First-principles data

Task: estimate the DFT-PBEsol result for the band of the torsion of CH3 bonded to N (mixed with the skeletal bend at Si bonded to two C, N and O; the higher in wavenumber of 2 such; one mode per cell) at the reacting site after the step O-H* + SiMe2(NMe2)2 → O-SiMe2(NMe2)* + HNMe2 on hydroxylated (-111) face of monoclinic-phase HfO2 with singly coordinated OH at 2.3 nm⁻² and bridging OH at 2.3 nm⁻² (1.3 nm² cell) (remark: not checked against measurements; the product may have lower forms; rough, from few k-points).
Answer: infrared intensity (per cell, summed over both in-plane directions) 19 km/mol